We ran DFT-PBE on the (10-11) surface of NaIn2 (P6/mmm) (11.1 Å film) and found that its work function is 3.31 eV.